DFT results

V3GeC [Cmcm, no. 63]
functional: DFT (r2SCAN)
calculated band gap: 0.0 eV

La2FeReN5 [P4/mmm, no. 123]
functional: DFT (r2SCAN)
E_f: -0.9 eV atom⁻¹

SrCuIO6 [P2/m, no. 10]
functional: DFT (r2SCAN)
E_f: -1.1 eV atom⁻¹

cubic CsFeO2
functional: r²SCAN linear response
mean-field Néel temperature T_N from linear-response theory: 1784 K